1. 1T-S2V: r2SCAN+D3(BJ) D(E) averaged from about 0.4 eV below to about 0.4 eV above E_F 0.540 states/eV per atom, spin polarization near E_F 69.51 %, largest on-site spin moment 1.097 μ_B
2. MgZrPdCu (space group F-43m), neutral Zr vacancy, 32-atom cell, from the pure elements: PBEsol ΔE_f 2.79 eV
3. half-Heusler DyPtSb: r²SCAN mean atomic volume 23.9 A^3/atom
4. CaAl2Si2-type As2BaMg2, (11-20) slab, 6.7-Å-thick slab: r²SCAN electron affinity (EA) 2.90 eV